Calculated properties

r²SCAN gives HgHfPd [P4/nmm] (on the lattice of MgHfPd) a lowest optical phonon at the zone centre (negative if imaginary) of 55.96 cm⁻¹.
PBEsol predicts that AuGaSe$_2$ [P4$_2$/m] has a volume of 29.2 Å³ per atom.
PBEsol predicts that Na$_2$AsPS$_4$ [P1] (+2% uniaxial strain along [001], other dimensions held) has an energy relative to the unstrained cell of 0.735 meV/atom and a uniaxial stress, positive in tension of 0.509 GPa.
HSE06 gives Rb$_2$PbSb$_2$ [Ibam] (on the lattice of Cs2PbSb2) (remark: without LO-TO splitting) a highest zone-center phonon of 146 cm⁻¹.